{"formula": "YLuS2Te", "sg": "C2", "xc": "B3LYP", "remark": "doubtful: it includes the strain energy of another functional's geometry", "formation energy referenced to the Immm phases of Lu2S2Te and Y2S2Te [meV per atom]": 0.887}